Compound & Symmetry & System & Functional & Remark & Result \\
\hline
Zn_In-H complex near the amorphous Al$_{2}$O$_{3}$/bixbyite In$_{2}$O$_{3}$(001) interface & - & 3.9 Å away from interface 1, within the bixbyite In$_{2}$O$_{3}$ & r2SCAN meta-GGA & one site in one model; not checked against measurements & binding energy (positive if bound) relative to interstitial H 7.3 Å into the bixbyite In2O3 (Fermi level at the VBM of bixbyite In2O3) 0.50 eV; binding energy (positive if bound) relative to interstitial H 7.3 Å into the bixbyite In2O3 (Fermi level at mid-gap of bixbyite In2O3) 0.75 eV; binding energy (positive if bound) relative to interstitial H 7.3 Å into the bixbyite In2O3 (Fermi level at the CBM of bixbyite In2O3) 0.75 eV \\
Zn at the Σ3 (111)[1-10] symmetric tilt grain boundary (coherent twin) in fcc Cu & - & substituting for Cu, 1.51 solute atoms per nm² & LAK + Landauer transport & the same calculation in r2SCAN missed its lab check on pure metals' clean boundaries; the solute hardly binds there; the solute's site lies off the boundary plane; may not be converged & excess specific resistance relative to the clean boundary -0.0059 fΩ m²; specific resistance 0.0197 fΩ m²; mean electron reflection probability 2.15 %; ballistic Landauer conductance per unit area 1.091 ×10¹⁵ S/m² \\
interstitial Si in the subsurface of Al-terminated θ-CuAl$_{2}$(001) & - & most stable subsurface site at depths of 2.15 to 4.3 Å, 1.4 Si per nm² & r²SCAN+rVV10 on rescaled rev-vdW-DF2 geometries & the same calculation in rev-vdW-DF2 missed its lab check on pure metals; a whole plane shifted sideways, so it may depend on the slab's size; metastable, as a structure with a displaced host atom lies lower & absorption energy (Si taken from solid Si, negative if exothermic) 2.14 eV; energy with respect to surface-adsorbed Si 2.10 eV \\
a-GeSe$_{2}$ & - & reaction Se-Se + HF → Se-F + H-Se of one molecule with one Se-Se bond, at one 2.31 Å bond picked as typical, with the attacked Se bonded to 1 Se and 1 Ge, and the leaving Se to 1 Se and 1 Ge at an angle of 100° to the bond & PBE0-D3(BJ) on r²SCAN+rVV10 geometries & a learned potential made the glass & computed electronic gap of the cell at k = 0 before the gas molecule enters 2.25 eV; computed cell bandgap at the Γ point with the molecule adjacent, prior to reaction 2.25 eV \\
HfN (hafnium(III) nitride) & Fm$\bar{3}$m, cubic & vacancy-mediated migration of Mo, at a Hf lattice site with a paired Hf vacancy, rich limits bounded by the pure elements or by spontaneously forming vacancies, no competing compounds included & r2SCAN meta-GGA & this method missed its lab check; diffusion in real samples may be far faster & activation energy of diffusion with equilibrium vacancies, Hf-rich 4.85 eV; activation energy of diffusion with equilibrium vacancies, N-rich 3.97 eV \\
amorphous In-Ga-Zn oxide (In:Ga:Zn = 3:1:2) & - & O atom (neighbours Zn at 1.83 Å (which has 3 O), Ga at 1.93 Å (5 O), In at 2.07 Å (5 O); 2.55 Å from the defect) at interstitial H (charge -1; as H on metal; nearest metals Zn at 1.7 Å, Ga at 1.8 Å, In at 2.6 Å, Ga at 3.2 Å and Zn at 3.2 Å) & LAK on r²SCAN geometries & such values missed their lab check; a learned potential made the glass; usually not the lowest form at this charge & ¹⁷O quadrupolar coupling constant C_Q 3.61 MHz; asymmetry parameter of the nuclear quadrupole interaction 0.30 \\
amorphous oxide of In and Zn in the atomic ratio 1:3 & - & O atom (bonded to 1 In and 3 Zn; 2.70 Å from the defect) at an O vacancy holding one H (charge -1; as H on metal; the missing O was bonded to 1 In and 3 Zn; nearest metals Zn at 1.5 Å, Zn at 1.8 Å, In at 2.0 Å, Zn at 2.5 Å and Zn at 3.1 Å) & LAK on r²SCAN geometries & such values missed their lab check; a learned potential made the glass; it may ionize in a larger cell; metals trap two of the electrons, and in HSE06 such forms are almost never as stable as charge +1 & ¹⁷O quadrupolar coupling constant C_Q 2.23 MHz \\
reaction Ir(cyclo[CH2CHCHCHCHCH])(EtCp)* → Ir(EtCp)* + cyclo[CH2CHCHCHCHCH]* on Ir(111) & - & - & rev-vdW-DF2 & this method puts whole depositions too far uphill & Δ$_{r}$E for separately adsorbed species -0.89 eV \\
H-terminated Si$_{0.5}$Ge$_{0.5}$(100)-(2×1) (one H per dimer atom) & - & reaction Si-H* + SiH2Cl2 → Si-Cl* + SiH3Cl, 1.22 nm² surface unit cell & ωB97M-V//r²SCAN+rVV10 & r2SCAN+rVV10 missed its lab check on barriers; one random arrangement of the alloy & activation energy E$_{a}$ referenced to the adsorbed state 1.58 eV; apparent activation energy relative to the separated reactants 1.20 eV \\
low-cristobalite SiO$_{2}$(101) carrying 4.9 single (Q³) SiOH groups per 100 Å² & - & reaction O-H* + SiMe3(NHSiMe3) → O-SiMe2(NHSiMe3)* + CH4 (first ligand exchange), 1.63 nm² surface cell & transition-state theory on r²SCAN+rVV10 & this method missed its lab check on barriers & log10 surface reaction rate constant (s⁻¹, from the adsorbed state, 100 °C) -11.6; log10 surface reaction rate constant (s⁻¹, from the adsorbed state, 200 °C) -6.6; log10 surface reaction rate constant (s⁻¹, from the adsorbed state, 300 °C) -3.4; log10 surface reaction rate constant (s⁻¹, from the adsorbed state, 400 °C) -1.1 \\
amorphous TiO$_{2}$ with 4.1×10¹⁴ OH/cm² & - & reaction O-H* + Ru(acac)3 → O-Ru(acac)2* + Hacac (Ru(acac)3 = tris(acetylacetonato)ruthenium), 1.46 nm² surface unit cell, gas-phase pressure of 10 Pa & transition-state theory on rev-vdW-DF2//r²SCAN+rVV10 & this method missed its lab check on sticking probabilities; a lower, reacted state exists; an upper limit; one patch of a glass that a learned potential made; the saddle covers only part of the step & log10 of the site-normalised net rate (s⁻¹) at 150 °C, parallel reactions not considered -5.4; log10 of the site-normalised net rate (s⁻¹) at 250 °C, parallel reactions not considered -5.2; log10 of the site-normalised net rate (s⁻¹) at 350 °C, parallel reactions not considered -5.0; log10 of the site-normalised net rate (s⁻¹) at 450 °C, parallel reactions not considered -4.9 \\
HfO$_{2}$ in the polar orthorhombic Pca2_1 phase & - & stress-free, uniform polarization reversal with the polar and spacer layers swapping roles & DFT (PBEsol) & not checked against measurements & switched charge density along c divided by two (P$_{s}$) 54.4 μC/cm² \\
B2 rhodium aluminide & - & - & RPBE & not checked against measurements & resistivity–mean free path product, constant-λ approximation 17.1 ×10⁻¹⁶ Ω m² \\
a free-standing (0001) film of 5 cation layers cut from layered hexagonal (P63/mmc) GaN & - & indexed on a 3.3 × 3.3 × 4.7 Å cell, bare & r²SCAN+rVV10 & not checked against measurements & vertical distance from cation layer 1 to cation layer 2, counted from the surface and averaged over the upper and lower faces 2.255 angstrom; vertical distance from cation layer 2 to cation layer 3, counted from the surface and averaged over the upper and lower faces 2.365 angstrom \\
isolated He⁰–Ta⁰ atom pair & - & lowest unrestricted SCF solution located & scalar-relativistic LDA & unlike r2SCAN's & net number of unpaired electrons at 1.6 Å 3; net number of unpaired electrons at 1.8 Å 3 \\
Ru(0001), with a quarter layer of O in hcp hollows (2×2) & - & etch step *Ru + *OH + HCl(g) → *Ru-Cl + H2O(g) (HCl turning OH into H2O; once the site has reacted with 1 HCl), surface unit cell of 1.01 nm² & RPBE//r²SCAN+rVV10 & not checked against measurements & binding energy of the reactant on the surface before reaction (negative if bound) 0.07 eV; ΔE$_{r}$ from isolated reactants to desorbed products -1.22 eV; most favorable ΔE$_{r}$ among the sites examined, with reactants and products both at infinite separation -1.47 eV; reaction energy before product desorption, relative to the separated reactants -1.05 eV \\
interstitial H in amorphous In-Ga-Zn oxide (In:Ga:Zn = 2:3:1) & - & - & HSE06 hybrid DFT & a learned potential made the glass; not checked against measurements & standard deviation over sites of the lowest single-hop barrier for proton transfer to another O, charge +1 0.27 eV \\
amorphous Ga-Zn oxide (Ga:Zn = 5:1) & - & Ga atom (bonded to 4 O; 3.56 Å from the defect) at an O vacancy (charge 0; the missing O was bonded to 3 Ga; nearest metals Ga at 1.5 Å, Ga at 1.9 Å, Ga at 2.5 Å, Ga at 3.1 Å and Ga at 3.5 Å) & LAK on r²SCAN geometries & such values missed their lab check; a learned potential made the glass & ⁷¹Ga quadrupolar coupling constant C_Q -16.7 MHz \\
conversion of Ta(NH)Cl$_{2}$* to Ta(HCl)NCl* on N-terminated ε-TaN(10$\bar{1}$1) & - & - & RPBE//rev-vdW-DF2 & this method puts whole depositions too far uphill & Δ$_{r}$E for separately adsorbed species 2.38 eV \\
1,5-cyclooctadiene adsorbed as an adlayer on Rh(211) & - & 1.78 nm² cell, cod: 1,5-cyclooctadiene & rev-vdW-DF2 & not checked against measurements; a forced packing, past saturation & average adsorption energy per adsorbate at a coverage of 3.4 nm⁻² (negative if bound) -1.48 eV \\
the aqueous equilibrium [MoO4]²⁻ + C2H5NO2 ⇌ [MoO3(C2H4NO2)(OH)]²⁻ & - & ligand, in any protonation state: glycinate & r²SCAN-D4/SMD//B3LYP-D4 with no outer waters & not checked against measurements, and ωB97M-V/SMD's mean absolute error on binding constants is 8.1 log units & logarithm of the equilibrium constant (log_10 K) at 25 °C -3.4 \\
Hf$_{3}$Sb & I$\bar{4}$, tetragonal & after r2SCAN structural relaxation & LAK & - & ρ₀λ product along a (constant mean free path approximation) 61.9 ×10⁻¹⁶ Ω m²; resistivity–mean free path product for transport along c, constant-λ approximation 29.1 ×10⁻¹⁶ Ω m²; ρλ product (constant mean free path, from the direction-averaged conductivity) 45.0 ×10⁻¹⁶ Ω m² \\
aqueous conversion of [WO$_{2}$(OH)$_{2}$(H$_{2}$O)$_{2}$] and C$_{3}$H$_{6}$O$_{3}$ into [WO(C$_{3}$H$_{4}$O$_{3}$)(OH)$_{2}$(H$_{2}$O)] with elimination of 2 H$_{2}$O & - & ligand, in any protonation state: L-lactate & ωB97M-V/SMD//B3LYP-D4 with no outer waters & not checked against measurements, and ωB97M-V/SMD's mean absolute error on binding constants is 8.1 log units & logarithm of the equilibrium constant (log_10 K) at 25 °C 4.4; standard Gibbs energy of reaction (Δ$_{r}$G°) at 25 °C -25.3 kJ mol⁻¹ \\
adsorbed SiH$_{3}$ on clean RuAl(110) & - & intact molecule, surface coverage 1.00 nm^-2 & vdW-DF2 & partly dissociated, with a bond stretched by over 18%; at best metastable, as a reacted form is lower in r2SCAN+rVV10 & shortest interfacial Si-Ru bond, adsorbate Si to substrate Ru 2.55 angstrom \\